Simulation summary

We ran r2SCAN on CaYAlGeO6 [Pc, monoclinic] and found that its volume is 10.3 Å³ per atom.
When Ti13Mo4Pt15N6 [Pm-3m, cubic] is calculated with r2SCAN, the volume is 13.5 Å³ per atom.
When SrZn2Ga2N4 [P4/m, tetragonal] is calculated with r2SCAN, the volume is 12.5 Å³ per atom.
We ran r2SCANh on Ba31CaTi7SiN32 [P1, triclinic] and found that its volume is 20.8 Å³ per atom.
When CsW2O6F [C2, monoclinic] is calculated with r2SCAN+rVV10, the volume is 15.9 Å³ per atom.
When Ba2ZnGaPO3 [P4/nmm, tetragonal] is calculated with HSE06+D3, the volume is 16.2 Å³ per atom.
We ran HSE06 on Ba3Ta2O8 [R-3m] and found that its volume is 17.6 Å³ per atom.
We ran r2SCAN+rVV10 on SrZn4Se5 [P213] and found that its volume is 23.7 Å³ per atom.